First-principles data

underdense amorphous InGaZnO4 of density 5.24 g/cm³, Zn atom (bonded to 4 O; to 3 O without the defect; 2.45 Å from the defect) at interstitial H (charge -1; as a hydroxyl; nearest metals Zn at 2.5 Å, In at 2.5 Å, In at 2.6 Å, Zn at 2.6 Å and In at 3.6 Å) / DFT (r2SCAN) (remark: not checked against measurements; a learned potential made the glass; metals trap two of the electrons, and in HSE06 such forms are almost never as stable as charge +1; includes a lasting rearrangement of the glass; without the cell's charged background, about 0.2 eV higher per unit of positive charge; with the core hole its sign may differ) / initial-state ΔBE(Zn 1s) vs. the Zn mean in the defect-free film -0.15 eV / initial-state Zn 1s core-level binding energy shift relative to the same atom in the defect-free structure -0.28 eV
RP-type layered perovskite Ba3Hf2O7, I4/mmm phase, (001) film, biaxial strain of +2% / DD-PBE0 on r2SCAN+rVV10 geometries (remark: not checked against measurements; functionals give different space groups) / calculated band gap 5.48 eV
Pca2₁ ZrO2 with 3.12% Cd on cation sites, compensated by vacancies on 1.56% of O sites, zero external stress, one Zr31CdO63 SQS supercell, one domain, index 1 for the long axis and 3 for the polar axis, pointing along P relative to fluorite / hybrid DFT (HSE06) (remark: not checked against measurements) / d33 piezoelectric coefficient -1.1 pm/V / d31 piezoelectric coefficient -3.7 pm/V / d32 piezoelectric coefficient -2.8 pm/V / d15 piezoelectric coefficient -3.6 pm/V / d24 piezoelectric coefficient 7.3 pm/V / effective d33,f of a film clamped by its substrate, along c -3.05 pm/V
one Rh atom on free-standing pristine graphene / RPBE on r2SCAN+rVV10 geometries (remark: not checked against measurements; assumes that the spin changes freely) / penetration barrier through the sheet from the landing site 7.94 eV
W(110) + 0.9 Br nm⁻² (terrace), etch step *WBr2 + *Br → WBr3(g) (the W is an adatom, and takes Br from the terrace), surface unit cell of 1.13 nm² / rev-vdW-DF2//r2SCAN+rVV10 (remark: not checked against measurements; the open-shell product is less sure) / reaction energy including product desorption 6.98 eV / ΔE_des of the gaseous product 5.92 eV
amorphous In-Ga-Zn-O (In:Ga:Zn = 1:3:2), Ga atom (bonded to 4 O; 3.96 Å from the defect) at an O vacancy holding one H (charge -1; as H on metal; the missing O was bonded to 1 In, 1 Ga and 1 Zn; nearest metals Zn at 1.8 Å, In at 2.3 Å, Ga at 2.8 Å, Zn at 3.2 Å and Ga at 3.5 Å) / HSE06 on r2SCAN geometries (remark: such values missed their lab check; a learned potential made the glass; metals trap two of the electrons, and in HSE06 such forms are almost never as stable as charge +1; includes a lasting rearrangement of the glass) / C_Q(⁷¹Ga) -29.6 MHz
MoO2Br2* + Si* → MoO2Br* + SiBr* on Mo(110) / r2SCAN+rVV10//rev-vdW-DF2 (remark: the same calculation in rev-vdW-DF2 missed its lab check; a lower path, on which other bonds change too, may exist) / activation energy relative to the separately adsorbed reactants 1.26 eV
gas-phase dissociative electron attachment e⁻ + MoCp(allyl)(CO)2 → MoCp(CO)2 + allyl⁻ / r2SCAN-D4//ωB97X-D3(BJ) (remark: not checked against measurements) / thermochemical onset at 0 K 2.86 eV
cubic Mo3Al in Pm-3n, no. 223, free-standing 0.79 nm diameter [100] nanowire, modeled as a periodic Al4Mo12 cell of 16 atoms / PBEsol on rescaled r2SCAN geometries / N(E_F) 1.07 states/(eV atom)
Ti-substituted β-Ga2O3 (C2/m, Ti on Ga sites, Ti/(Ti+Ga) = 8.33 at.%, 3.2×10²¹ cm⁻³), uncharged dopants in a regular array, each next to 6 oxygen atoms, r2SCAN lattice as before doping, SOC ignored / DFT (r2SCAN) (remark: not checked against measurements; dopant states pin the Fermi level, so the carrier count is an estimate) / change in energy on doping of the lowest component of the split majority-spin conduction band edge 0.181 eV / spectral weight carried by the lowest component of the split majority-spin conduction band edge 66 % / dopant-induced energy shift of the second-lowest level arising from conduction-band-edge splitting in the majority-spin channel 0.373 eV / spectral weight of the second-lowest level into which the conduction band edge splits (majority spin) 28 %
gas-phase ion-pair formation e⁻ + SiH3Ph → SiH3⁻ + Ph⁺ + e⁻ / CCSD(T)//ωB97X-D3(BJ) (remark: not checked against measurements) / thermochemical onset at 0 K 11.02 eV
O in place of one Si atom 4.2 Å below the Ru/Si-terminated CsCl-type RuSi(110) surface, O relaxes off the site / RPBE on rescaled rev-vdW-DF2 geometries (remark: the same calculation in rev-vdW-DF2 missed its lab check on pure metals) / formation energy of substitutional O on the Si site relative to H2O(g) − H2(g) and Si(s) 3.85 eV
hydroxylated monoclinic HfO2(-111), with 2.3 terminal OH and 2.3 bridging OH per nm², Br atom (bonded to Hf of the surface; accepting 2 H bonds from O) of reacted HBr (split into Br (on Hf) and H (on O)), coverage 0.76 per nm² / r2SCAN ΔSCF on r2SCAN+rVV10 geometries (remark: its lab check passed, but had no case like this; other products may be lower) / E_B(Br 3d5/2) (adsorbate-free surface E_vac = 0, calibrated to one experimental line) 73.75 eV
Mg_2 on clean α-Al2O3(0001), minimum-energy configuration found, non-reacted with the surface / DFT (PBEsol) (remark: the same calculation in r2SCAN+rVV10 missed its lab check) / E_b = [n E_adatom/slab − E_cluster/slab − (n − 1) E_slab]/n -0.03 eV / ΔE for detaching one adatom to infinite separation on the surface -0.07 eV / formation energy per atom with respect to bulk metal 0.46 eV / E_b/n relative to isolated gas-phase atoms (positive = bound) 1.26 eV
elementary step CpAl(CH3CH(CH2)CH3)2* → CpAl(CH3CH(CH2)CH3)* + CH3CH(CH2)CH3* over IrAl(110) with mixed Al/Ir termination / harmonic transition-state theory on rev-vdW-DF2 (remark: this method missed its lab check on barriers) / 200 °C forward rate constant, log10(k/s⁻¹) 8.6 / 300 °C forward rate constant, log10(k/s⁻¹) 9.4 / 400 °C forward rate constant, log10(k/s⁻¹) 10.0 / log₁₀(k_−1/s⁻¹), reverse step, per site with θ = 1 for each reacting adsorbate, T = 300 °C 5.3 / log10 of the fraction of gas-phase collisions with the surface that lead to reaction at 300 °C 0.0
zinc-blende silicon carbide, La_C center / hybrid DFT (HSE06) (remark: not checked against measurements) / lowest stable defect charge state 0.00 e
diamond (carbon), Y_C center / DD-RSH-CAM (remark: a charge may not be stable; not converged with the cell's size; this method missed its lab check) / (2+/+) defect level above the top of the valence band 0.28 eV / (2+/+) defect level below the bottom of the conduction band 5.28 eV
the gas-phase reaction CH3C(CH3)NCCH → CH3CNCCH + CH3 / optB88-vdW//PBE0-D3(BJ) (remark: not checked against measurements) / reaction enthalpy at 298 K 368.7 kJ mol⁻¹
α-quartz SiO2(0001) with 9.7 geminal silanols per nm², etch step (*O)2SiF2 + CF4(g) → (*O)SiF3 + *OCF3 (CF4 breaking the Si-O back bond), 1.44 nm² cell / r2SCAN+rVV10 / Si-F distance at the transition state (a bond that the reaction forms) 1.71 Å / O-C distance at the transition state (a bond that the reaction forms) 2.33 Å / scissile F–C bond length in the transition structure 2.62 Å / scissile Si–O bond length in the transition structure 1.75 Å
gas-phase protolysis Ru(CH3)Cp(CO)2 + HI → RuCpI(CO)2 + CH4 / ωB97M-V//ωB97X-D3(BJ) (remark: this method missed its lab check on activation energies) / activation enthalpy at 298 K relative to the separated reactants on the singlet surface 67.0 kJ mol⁻¹
Li in place of Zn at the 180° domain wall on (21-30) in wurtzite ZnO, an IDB* with a kink every 2½ cells, whose step moves those kinks, charge -1, one defect per 89 Å² of wall / r2SCAN+rVV10 (remark: not checked against measurements; uncorrected for its images' field, which can attract the wall) / energy barrier for the domain wall to step through the defect in the easier direction 0.455 eV / ΔE‡ of the domain-wall step through the defect, harder direction 0.455 eV / overall barrier to wall passage through the defect, lower-barrier direction 0.549 eV / overall activation energy for the domain wall to cross the defect, harder direction 0.577 eV
cleavage of the Si–C bond in Si(OH)3-CH2SiH3 (model cluster for SiC or SiCO) by aqueous F⁻, 1 further explicit water, etchant at 1 mol/L, associative path / DLPNO-CCSD(T)/CBS//B3LYP-D4 plus ωB97M-V/SMD solvation (remark: this method missed its lab check; with so few waters the separated reactants lie too high, so the etchant seems too reactive) / G(reactant complex) − G(separated reactants) at 25 °C -11.3 kJ mol⁻¹ / ΔG‡(TS1) vs. separated reactants (Si–F formation, 25 °C) 12.6 kJ mol⁻¹ / ΔG of the adduct intermediate with respect to the separate reactants at 25 °C -0.8 kJ mol⁻¹ / G(TS2) − ΣG(isolated reactants) for Si–C bond breaking with H transfer at 25 °C 88.0 kJ mol⁻¹ / Gibbs free energy change from the separated reactants to the product complex at 25 °C -86.9 kJ mol⁻¹
zinc-blende gallium antimonide in F-43m, no. 216, C_Ga center / hybrid DFT (HSE06) (remark: an unsure finite-size correction; a lower state may be missing; spin-orbit coupling matters here, and is left out; this method missed its lab check) / (+/0) defect level above the top of the valence band 0.48 eV / (+/0) defect level below the bottom of the conduction band 0.40 eV / (0/-) defect level above the top of the valence band 0.75 eV / (0/-) defect level below the bottom of the conduction band 0.13 eV
the transition state of the gas-phase ligand exchange RuF5 + SiH2Cl2 → RuHF4 + SiHCl2F, quartet path / ωB97X-D3(BJ) / imaginary frequency ν‡ (absolute value) 127 cm⁻¹ / Ru–Si distance for the extra bond between the two reactants 2.86 Å / Ru–Si Mayer BO (additional inter-reactant bond) 0.22 / Hirshfeld charge of the first reactant fragment -0.11 e / fragment spin population of reactant 1 3.00